Calculated properties

## homogeneous gas reaction in which Ru(PF3)4 oxidatively adds CH4 to afford RuH(CH3)(PF3)4
ωB97X-D3(BJ) results
Hirshfeld charge on Ru in the product: 0.01 e